Formula & Space group & System & Functional & Bulk modulus B [GPa] \\
\hline
EuLiTeF & No. 129 & - & GGA-PBEsol & 44 \\
Ir$_3$CuZn$_4$ & No. 63 & - & SevenNet-0 (machine-learned potential) & 185 \\
Sn$_3$CuAu$_2$ & No. 167 & - & GGA-PBEsol & 91 \\
Ac$_2$SeH$_4$ & No. 166 & - & HSE & 66 \\
Ag$_2$HgSiS$_2$Se$_2$ & No. 5 & - & PET-MAD-S 1.6 (machine-learned potential) & 47 \\
Fe2Ni3Cu & P4/mmm & - & SevenNet-0 (machine-learned potential) & 145 \\
MgTiGa$_2$ & No. 123 & - & WC & 91 \\
ZrPdCuIn & F-43m & on the lattice of TiPdCuIn & PET-OMat-S (machine-learned potential) & 181 \\
ordered Zn$_{0.4}$Mg$_{0.6}$S$_{0.8}$Se$_{0.2}$ & No. 160 & - & SevenNet-0 (machine-learned potential) & 56 \\
PtPdGe2Si2 & R-3m & - & MACE-MPA-0 (machine-learned potential) & 122 \\
WPd & No. 129 & - & HISS & 248 \\
Co$_3$Ag$_7$ & No. 12 & - & MACE-MPA-0 (machine-learned potential) & 99 \\
LaRuPbSi & No. 11 & - & GGA-PBEsol & 100 \\
La2Rh4GaAl3 & P-4m2 & - & PET-OMat-S (machine-learned potential) & 109 \\
NiSe & Cmcm & - & MACE-MPA-0 (machine-learned potential) & 113 \\
Ca$_2$TeF$_2$ & No. 164 & - & LDA & 61 \\
C$_{26}$H$_{12}$F$_6$P$_2$S$_4$ & No. 2 & - & r2SCAN+D3(BJ) & 12 \\
MgCd2Sn2Te5 & R-3m & - & GGA-PBEsol & 51 \\
W$_2$Ir$_3$Pt$_3$ & No. 187 & - & SevenNet-l3i5 (machine-learned potential) & 304 \\
Y$_3$Pt$_3$Sn & No. 63 & - & GGA-PBEsol & 108 \\
Al4P3As & R3m & - & GFN1-xTB (tight binding) & 69 \\
WC-type vanadium(IV) carbide & - & - & r²SCAN & 288 \\
NaAlSe2 & P-3m1 & - & r²SCAN & 53 \\
IrAgZnGa & No. 216 & - & r²SCAN & 168 \\